{"formula": "Ba3BeO4", "sg": "R-3c, no. 167", "xc": "r²SCAN+rVV10", "shear modulus G [GPa]": 34, "modulus of elasticity [GPa]": 89}
{"formula": "Ru3O3F8", "sg": "C2/c, no. 15", "xc": "DFT (r2SCAN)", "density [g/cm³]": 4.28, "cohesive energy (E_coh) [eV/atom]": 4.09}
{"formula": "BaIr2O6 (0001) surface", "sg": "P-31m, no. 162", "xc": "DFT (r2SCAN)", "E_surf [J m-2]": 0.73}
{"formula": "NaCaSbO4", "sg": "Pnma", "xc": "DFT (r2SCAN)", "shear modulus G [GPa]": 62, "modulus of elasticity [GPa]": 155}
{"formula": "Pd2Cu3Hg2", "sg": "I4mm, no. 107", "xc": "DFT (r2SCAN)", "density [g/cm³]": 12.77, "ΔE vs. competing phases [meV per atom]": 63, "cohesive energy (E_coh) [eV/atom]": 3.04, "D(E_F) [per eV per atom]": 0.29}
{"formula": "KNaMgSnSe4", "sg": "P422", "xc": "r²SCAN+rVV10", "bulk modulus B [GPa]": 28}
{"formula": "lithium gadolinium molybdate (LiGdMo2O8)", "sg": "P2/c, no. 13", "case": "(100) facet", "xc": "DFT (r2SCAN)", "E_surf [J m-2]": 0.29}
{"formula": "Ti3W", "sg": "Fm-3m", "xc": "DFT (r2SCAN)", "shear modulus G [GPa]": 17, "modulus of elasticity [GPa]": 49}
{"formula": "RbCuPdSe5", "sg": "P21/m, no. 11", "xc": "DFT (r2SCAN)", "formation energy from the elements [eV/atom]": -0.51}
{"formula": "CuAl2-type Zr2Ni", "xc": "DFT (r2SCAN)", "density [g/cm³]": 7.29, "ΔE vs. competing phases [meV per atom]": -1, "cohesive energy (E_coh) [eV/atom]": 5.65, "D(E_F) [per eV per atom]": 0.94, "experiment": "density = 7.234 g/cm³ (single crystal, 293 K)"}
{"formula": "Ni6RhO8", "sg": "Fm-3m, no. 225", "xc": "DFT (r2SCAN)", "magnetization M [μ_B/atom]": 0.07}
{"formula": "AgPN2 (100) surface", "sg": "I-42d, no. 122", "xc": "DFT (r2SCAN)", "ionization energy [eV]": 5.48}
{"formula": "Bi3GeVMoO12", "sg": "Fdd2, no. 43", "case": "He(i) defect", "xc": "DFT (r2SCAN)", "binding energy (BE) of one additional He atom [eV]": -0.61, "volume change on inserting one He atom [Å^3]": 5.2, "He-induced change in net cell magnetic moment (one atom added) [Bohr magnetons]": 0.00}
{"formula": "Zn3Al2Ge3As8", "sg": "I-43m, no. 217", "xc": "a learned potential, on slabs that it relaxed and DFT didn't", "weighted surface energy ⟨γ⟩ from the Wulff construction (slabs optimised with an ML potential, not with DFT) [J m-2]": 0.88, "area fraction of the dominant facet family in the Wulff shape (MLIP-relaxed slabs, no DFT relaxation) [%]": 55, "equilibrium morphology flatness from MLFF-optimised slabs without DFT re-optimisation": 1, "elongation of the equilibrium crystal shape from slabs relaxed with a machine-learned potential rather than DFT": 1, "Wulff particle sphericity Ψ (surface slabs relaxed by a machine-learning force field, not DFT)": 0.96}
{"formula": "Cu6RhO8", "sg": "P-1, no. 2", "xc": "DFT (r2SCAN)", "shear modulus G [GPa]": 42, "modulus of elasticity [GPa]": 113}
{"formula": "Y2PdSn6", "sg": "Cmmm", "case": "(130) surface", "xc": "DFT (r2SCAN)", "electron work function [eV]": 4.34}
{"formula": "Na15W4O20", "sg": "P-1, no. 2", "xc": "r²SCAN+U", "bulk modulus B [GPa]": 62}
{"formula": "BaTm2O4", "sg": "Cmcm, no. 63", "case": "H(i) defect", "xc": "derived from HSE06, and from the study of a defect (r²SCAN, against HSE06's band edges)", "remark": "4f levels left out", "energy of formation of singly positively charged hydrogen with the Fermi energy at the hydrogen donor level [eV]": 1.43}
{"formula": "V3Ni9Cu3Zn", "sg": "P21/m, no. 11", "xc": "DFT (r2SCAN)", "density [g/cm³]": 8.75, "ΔE vs. competing phases [meV per atom]": 29, "cohesive energy (E_coh) [eV/atom]": 4.47, "D(E_F) [per eV per atom]": 0.61}
{"formula": "Ca2MgPd13Si2", "sg": "P4mm, no. 99", "xc": "DFT (r2SCAN)", "bulk modulus B [GPa]": 134}
{"formula": "NaAgScInO4 (102) surface", "sg": "P21/m, no. 11", "xc": "DFT (r2SCAN)", "E_surf [J m-2]": 1.01}
{"formula": "VAlB3", "sg": "P-3m1, no. 164", "case": "neutral Va(Al) defect", "xc": "DFT (r2SCAN)", "vacancy-induced change in total magnetic moment [Bohr magnetons]": 0.00}
{"formula": "TiSiS", "sg": "P4/nmm, no. 129", "xc": "r²SCAN, from the elastic constants", "longitudinal sound velocity v_l (polycrystalline average) [km s⁻¹]": 8.17, "polycrystalline shear wave velocity v_s [km s⁻¹]": 4.95, "elastic Debye temperature [K]": 660}
{"formula": "Hf3TiC2N2", "sg": "R-3m", "case": "(01-18) surface, slab: large", "xc": "RPBE", "RPBE adsorption energy of N [eV]": -0.18}
{"formula": "ThFeGaH2", "sg": "P63/mmc, no. 194", "xc": "DFT (r2SCAN)", "maximum atomic magnetic moment μ_max [Bohr magnetons]": 2.04, "magnetic polarization J [T]": 0.47, "magnitude of the spin polarisation P at the Fermi energy [%]": 26, "energy of the lowest non-ferromagnetic order relative to the ferromagnetic state [meV per magnetic atom]": 7.4}
{"formula": "YAl3Te6", "sg": "P2/m", "xc": "r²SCAN+rVV10", "formation energy from the elements [eV/atom]": -0.72}
{"formula": "Ag2Al6AsP3S4", "sg": "Pmc21, no. 26", "xc": "a search for surface states (r²SCAN)", "surface band gap (semilocal DFT) [eV]": 2.37}
{"formula": "barium metatantalate (BaTa2O6)", "sg": "Pbam, no. 55", "case": "H(i) defect", "xc": "the study of a defect (r²SCAN, against HSE06's band edges)", "defect formation energy at mid-gap under the most favorable growth conditions [eV]": 0.16}
{"formula": "YMgScO4", "sg": "Pnma, no. 62", "xc": "DFT (r2SCAN)", "density [g/cm³]": 4.66, "ΔE vs. competing phases [meV per atom]": 78, "cohesive energy (E_coh) [eV/atom]": 6.57}
{"formula": "Zr5CN4", "sg": "C2/m, no. 12", "xc": "DFT (r2SCAN)", "shear modulus G [GPa]": 165, "modulus of elasticity [GPa]": 407}
{"formula": "Na4Li3Ba8AgTe8F8 (100) surface", "sg": "Pmm2, no. 25", "xc": "r²SCAN+rVV10", "E_surf [J m-2]": 0.69}
{"formula": "Li2PbHgTe4", "sg": "I-42m, no. 121", "xc": "hybrid DFT (HSE06)", "theoretical E_g^dir [eV]": 0.61}